Simulation summary

Crystal & System & Functional & Result \\
\hline
zinc blende Al$_{0.75}$Sc$_{0.25}$N co-doped with 2.08% Zn and 2.08% Hf on the cation sites & 0 GPa, Al$_{34}$Sc$_{12}$HfZnN$_{48}$ quasirandom supercell, single configuration & r2SCAN+rVV10 & ECN(Hf) 4.0; mean bond length around Hf 2.039 Å; ECN(N) 3.8; mean bond length around N 1.939 Å \\
antipolar orthorhombic (Pbca) Hf0.5Zr0.5O2 & clamped to the polar phase's (101) plane at -2% biaxial strain, in its own lowest orientation, one quasi-random Hf16Zr16O64 cell & r2SCAN+rVV10 & ECN(Hf) 6.8; mean bond length around Hf 2.123 Å; ECN(Zr) 6.8; mean bond length around Zr 2.135 Å; ECN(O) 3.4; mean bond length around O 2.127 Å \\
Pca2₁ HfO$_2$:N (3.12% anion-site substitution, 1.56% of O sites vacant for charge compensation) & clamping: polar-phase (111) plane at 0% biaxial strain, orientation: lowest in energy for this phase, cell: Hf$_{32}$O$_{61}$N$_2$ & r2SCAN+rVV10 & ECN(Hf) 6.7; mean bond length around Hf 2.132 Å; ECN(O) 3.4; mean bond length around O 2.131 Å; ECN(N) 3.8; mean bond length around N 2.120 Å \\